{"compound": "amorphous GeSe2", "system": "reaction Se-Se + H2 → Se-H + H-Se of one molecule with one Se-Se bond, mean over 2 typical bonds", "method": "r2SCAN+rVV10", "remark": "barely checked against measurements; a learned potential made the glass; probably about 0.2 eV too low, to judge by coupled cluster on molecules", "transition state energy ETS (referenced to the free gas and pristine glass) [eV]": 1.77, "reaction barrier measured from the molecule's most stable state beside the bond [eV]": 1.77}
{"compound": "bixbyite In2O3", "space_group": "Ia-3", "system": "As on O's site, charge +2, spin 1/2, about C1 symmetry, nucleus: O with 1 As at 1.79 Å and 2 In at 2.23 to 2.24 Å, 1.79 Å from the atom with the most spin", "method": "r2SCAN on HSE06 geometries", "remark": "this charge is never the stable one; in a test radical the isotropic part was over 25% off the all-electron value", "isotropic part of the ¹⁷O hyperfine tensor [MHz]": -15.8, "¹⁷O anisotropic hfi parameter (A∥ − a)/2 [MHz]": -14.9}
{"compound": "Ge/TiN(111) (Ti-terminated, clean), single adatom", "method": "rev-vdW-DF2", "remark": "not checked against measurements", "ΔE_ads from the free atom (negative = exothermic) [eV]": -4.867}
{"compound": "the reaction SiH3OC(CH3)(CHC(CH3)(O))* → acac* + SiH3* on Ru(10-11)", "system": "acac: acetylacetonate", "method": "RPBE//rev-vdW-DF2", "remark": "a lower, chelated state may have been missed; the path may rise further; it probably has a faster way to split; only an estimate, as no saddle converged", "barrier height from the adsorbed reactant to the transition state [eV]": 0.14}